{"formula": "monoclinic Ba2SnTe3", "sg": "C2/c", "case": "at 1.5 GPa", "xc": "HSE06", "unit-cell edge length a [angstrom]": 15.11, "unit-cell parameter b [angstrom]": 6.830, "unit-cell edge length c [angstrom]": 9.517, "crystal density [g/cm3]": 5.531, "mean nearest-neighbour distance [angstrom]": 3.212, "shortest Sn nearest-neighbour distance [angstrom]": 2.969}